Calculated properties

Task: estimate the r2SCAN meta-GGA result for CuPtLaCa (F4̄3m, cubic).
Answer: formation energy -0.61 eV per atom

Q: What does r2SCAN meta-GGA give for LaCu3Si (Cmcm)?
A: The formation energy is -0.35 eV per atom.

Q: What does r2SCAN meta-GGA give for Zn₃Pd₂Ti₃ (Immm, orthorhombic)?
A: The formation energy is -0.41 eV per atom.

Q: What does r2SCAN meta-GGA give for Zr₄AlC₂Bi (P6̄m2, hexagonal)?
A: The formation energy is -0.74 eV per atom.

Task: estimate the r2SCAN meta-GGA result for NiIr2Pt (P4mm).
Answer: formation energy 0.00 eV per atom

Task: estimate the r2SCAN meta-GGA result for PtPdCo (C2/m, monoclinic).
Answer: formation energy -0.07 eV per atom

Q: What does r2SCAN meta-GGA give for ZnEu₂BaO₅ (Pnma, orthorhombic)?
A: The formation energy is -2.75 eV per atom.

Task: estimate the r²SCAN+U result for Cu3Mn3O8 (P43212).
Answer: formation energy -1.45 eV per atom

Task: estimate the r2SCAN meta-GGA result for PtRh₅Mn₆ (Cmmm, orthorhombic).
Answer: formation energy -0.48 eV per atom

Q: What does r2SCAN meta-GGA give for InSc₃Cu₃Ba₃O₁₂ (I222, orthorhombic)?
A: The formation energy is -2.56 eV per atom.

Task: estimate the r²SCAN+rVV10 result for Sr3InP (C2/m).
Answer: formation energy -0.81 eV per atom

Task: estimate the r2SCAN meta-GGA result for AuCu3-type Pd₃Mg.
Answer: formation energy -0.46 eV per atom